First-principles data

| Crystal | Space group | System | Theory | Mean outward NN displacement Δr around the defect [Å] | Maximum host-atom displacement [Å] |
|---|---|---|---|---|---|
| ordered Zr$_{0.5}$Ti$_{0.5}$N | #166 | neutral Ti-site vacancy (V$_\text{Ti}$), 28-site supercell | DFT-PBE | 0.111 | 0.120 |